First-principles data

Calculations on AgCs5Sb2 [R-3m] with r2SCAN+rVV10 yield a Bader volume averaged over Cs sites of 41.2 Å³, a Bader volume averaged over Ag sites of 33.5 Å³ and a Bader volume averaged over Sb sites of 59.0 Å³.
With r2SCAN+U, we obtain for Cl8NpSn2Tl [P-1] a Bader volume averaged over Tl sites of 33.5 Å³, a Bader volume averaged over Np sites of 21.5 Å³, a Bader volume averaged over Sn sites of 25.9 Å³ and a Bader volume averaged over Cl sites of 34.0 Å³.
With r2SCAN meta-GGA, we obtain for La2TiPd3Sb4 [P-4m2] a Bader volume averaged over La sites of 23.9 Å³, a Bader volume averaged over Ti sites of 13.6 Å³, a Bader volume averaged over Pd sites of 21.9 Å³ and a Bader volume averaged over Sb sites of 26.7 Å³.
Calculations on Ni4B2S6O25 [P-3] with r2SCAN+U yield a Bader volume averaged over Ni sites of 8.9 Å³, a Bader volume averaged over B sites of 1.1 Å³, a Bader volume averaged over S sites of 3.4 Å³ and a Bader volume averaged over O sites of 14.0 Å³.
With r2SCAN meta-GGA, we obtain for AlAu2Cu4 [I4/mmm] a Bader volume averaged over Cu sites of 13.0 Å³, a Bader volume averaged over Au sites of 22.2 Å³ and a Bader volume averaged over Al sites of 6.5 Å³.
Calculations on orthorhombic bismuth manganese trioxide with r2SCAN+U yield a Bader volume averaged over Bi sites of 16.6 Å³, a Bader volume averaged over Mn sites of 7.9 Å³ and a Bader volume averaged over O sites of 12.0 Å³.
With r2SCAN meta-GGA, we obtain for BaMgAu2Ga [I-4m2] a Bader volume averaged over Ba sites of 26.6 Å³, a Bader volume averaged over Mg sites of 7.2 Å³, a Bader volume averaged over Au sites of 33.1 Å³ and a Bader volume averaged over Ga sites of 20.0 Å³.
With r2SCAN meta-GGA, we obtain for NbFeP [Pnma] a Bader volume averaged over Nb sites of 12.6 Å³, a Bader volume averaged over Fe sites of 10.5 Å³ and a Bader volume averaged over P sites of 14.6 Å³.
Calculations on AlAs2Ti6 [P-62m] with r2SCAN meta-GGA yield a Bader volume averaged over Ti sites of 12.7 Å³, a Bader volume averaged over Al sites of 21.7 Å³ and a Bader volume averaged over As sites of 24.4 Å³.
Calculations on Pd15InBi4 [P4/mmm] with r2SCAN meta-GGA yield a Bader volume averaged over Pd sites of 16.6 Å³, a Bader volume averaged over In sites of 15.0 Å³ and a Bader volume averaged over Bi sites of 18.7 Å³.
With r2SCAN meta-GGA, we obtain for B2Fe2Tb [I4/mmm] a Bader volume averaged over Tb sites of 15.2 Å³, a Bader volume averaged over Fe sites of 10.9 Å³ and a Bader volume averaged over B sites of 11.8 Å³.
With r2SCAN meta-GGA, we obtain for Cr5NiV6 [Immm] a Bader volume averaged over V sites of 11.2 Å³, a Bader volume averaged over Cr sites of 13.7 Å³ and a Bader volume averaged over Ni sites of 15.3 Å³.